Computed values

[r²SCAN with HSE06 band edges] cubic Y2O3 [Ia-3], B on O's site (remark: a charge may not be stable; the carriers may be the host's own; the host's gap may be too narrow): (2−/3−) level relative to the valence band maximum = 5.38 eV, (2−/3−) level's depth below the conduction band minimum = 0.28 eV
[ωB97M-V//r²SCAN+rVV10] Hf(OiPr)4 adsorbed on amorphous SiO2 with 4.1 Si-CH3 per nm², coverage 0.34 per nm², reacted: split into HfC9H21O3 (on O) and C3H7O (on Si), 1 Hf-O bond opened (remark: not checked against measurements; one small patch, and a learned potential made the glass; counts from the monomer, though the vapour can be largely dimers; other products may be lower): reactive adsorption energy E_ads vs. gas-phase adsorbate (more negative = stronger binding) = -1.65 eV